Compound; Functional; Lattice constant a [Å]; Lattice constant c [Å]; measured
trigonal Te; DFT-PBEsol; 4.303; 5.950; a = 4.46 Å (trigonal)